Calculated properties

r2SCAN run on amorphous InGaZnO4, O atom (bonded to 1 In, 1 Ga and 1 Zn; 2.62 Å from the defect) at an O vacancy holding one H (charge -1; as H on metal; the missing O was bonded to 2 Ga and 1 Zn; nearest metals In at 2.0 Å, In at 2.1 Å, In at 2.4 Å, Ga at 2.8 Å and Ga at 3.5 Å) (remark: such values missed their lab check; a learned potential made the glass; it may ionize in a larger cell; metals trap two of the electrons, and in HSE06 such forms are almost never as stable as charge +1) finished: nuclear quadrupole coupling constant C_Q of ¹⁷O = 6.16 MHz, ηQ = 0.20